Calculated properties

[Boltzmann equation in r2SCAN+rVV10] NaLaSe4 (P4/nbm): share of the lattice thermal conductivity that is tunnelling between modes at 300 K by the Boltzmann equation in r2SCAN = 10.00 %, ratio of the best direction's lattice thermal conductivity to the worst's at 300 K by the Boltzmann equation in r2SCAN = 2.51, lattice thermal conductivity in its worst direction at 300 K by the Boltzmann equation in r2SCAN = 0.78 W/(m K), mean width of the phonons, as a share of their frequency, at 300 K by the Boltzmann equation in r2SCAN = 3.20 %, mean lattice thermal conductivity at 300 K by the Boltzmann equation in r2SCAN = 1.56 W/(m K)